First-principles data

Within MACE-MPA-0 (machine-learned potential), a neutral missing nickel atom in Pt3Ni [P-6m2] (Pt-rich environment, 36 atoms per supercell) is found to have a formation energy of 1.1 eV.

A neutral missing calcium atom in CaZn4Ge3 [P4/mmm] (pure-element reservoirs, 32-atom supercell) was studied in r²SCAN, where its formation energy equals 2.2 eV.